First-principles data

Calculations on Ba3NpS6 in R-3c, no. 167 with r2SCAN+rVV10 yield a net moment of 0.00 μB per atom.